DFT results

r²SCAN+rVV10 run on substrate-free HfO2 film with a thickness of 10 cation layers, cut parallel to the (011) plane of the polar Pca21 crystal, bulk P ∥ c, clean slab (remark: not checked against measurements; it may have no barrier to the lower form; only metastable) finished: effective coordination number in cation layer 7 (counted from the polarization's positive face) = 6.4, effective coordination number in cation layer 8 (counted from the polarization's positive face) = 6.6, effective coordination number in cation layer 9 (counted from the polarization's positive face) = 6.3, effective coordination number in cation layer 10 (counted from the polarization's positive face) = 5.3
r²SCAN+rVV10 run on substrate-free Hf0.5Zr0.5O2 film with a thickness of 8 cation layers, cut parallel to the (011) plane of the polar Pca21 crystal, [001] polar axis, alternating Hf/Zr cation planes, OH⁻ adsorption on the positive face and H⁺ adsorption on the negative face, 1 of each per 75 Å² (1×2) cell (remark: not checked against measurements) finished: effective coordination number in cation layer 7 (counted from the polarization's positive face) = 6.1, effective coordination number in cation layer 8 (counted from the polarization's positive face) = 5.2
r²SCAN+rVV10 run on substrate-free ZrO2 film with a thickness of 8 cation layers, cut parallel to the (001) plane of the polar Pca21 crystal, bulk polarization along c, both surfaces with 2 H2O adsorbed apiece per 27 Å² cell, surface polarity assigned as cleaved (remark: not checked against measurements; the film left that phase as it relaxed, and what it became depends on the search) finished: effective coordination number in cation layer 7 (counted from the polarization's positive face) = 6.7, effective coordination number in cation layer 8 (counted from the polarization's positive face) = 6.7